Calculated properties

HSE06 ΔSCF on r²SCAN geometries run on hafnon (hafnium silicate), silicon-on-hafnium antisite defect next to a silicon-on-hafnium antisite defect (SiHf–SiHf), charge 0, atom: O with 1 Si at 1.60 Å and 1 Hf at 2.10 Å, 2.7 Å from the defect (remark: such values missed their lab check) finished: binding-energy shift of the O 1s photoemission peak from its position in the defect-free material = -1.33 eV
PBEsol run on cubic zirconium nitride, diffusion of zirconium-site copper via zirconium vacancies, path: the lowest for long-range travel (remark: not checked against measurements) finished: lowest principal value of the migration dipole tensor, P_saddle − ⟨P_ground⟩ with the ground state averaged over its orientations (positive when it dilates the lattice) = -5.3 eV, intermediate principal value of the saddle-point elastic dipole tensor relative to the orientation-averaged ground state (positive = expansive) = 2.2 eV, largest principal value of the saddle-point elastic dipole tensor relative to the orientationally averaged ground-state dipole tensor (positive for lattice expansion) = 13.9 eV
r²SCAN+rVV10//rev-vdW-DF2 run on *HCO → *CH + *O on NiAl(100) (Al-terminated) (remark: the same calculation in rev-vdW-DF2 missed its lab check) finished: intrinsic activation energy of the surface step, from the adsorbed reactant = 0.46 eV
r2SCAN run on Rh at the Σ5 (310)[001] symmetric tilt grain boundary in bcc Mo, one solute atom per 0.78 nm² (remark: only its sign was checked against measurements) finished: free-surface minus interface segregation energy per solute atom (Rice-Wang, negative = embrittling), with the solute at its as-cleaved surface site = -0.61 eV, ΔW_sep (solute at its as-cleaved surface site) = -0.12 J/m²